PBE0-D3(BJ) gives the gas-phase reaction CH2CCHCHCHCCH → CHCCHCHCHCCH + H a molar reaction enthalpy at 298 K of 332.1 kJ mol⁻¹ and an entropy change of the reaction at 298 K and 1 bar of 114 J/(mol K).

ωB97M-V//ωB97X-D3(BJ) predicts that the gas-phase proton-transfer reaction B(CH3)3 + CH3SH → B(CH3)2(SCH3) + CH4 has a ΔH of reaction at 298 K of -87.2 kJ mol⁻¹, a Gibbs free energy of reaction at 100 °C and 1 bar of -77.3 kJ mol⁻¹, a Gibbs free energy of reaction at 200 °C and 1 bar of -75.0 kJ mol⁻¹, a Gibbs free energy of reaction at 300 °C and 1 bar of -72.8 kJ mol⁻¹ and a Gibbs free energy of reaction at 400 °C and 1 bar of -70.6 kJ mol⁻¹.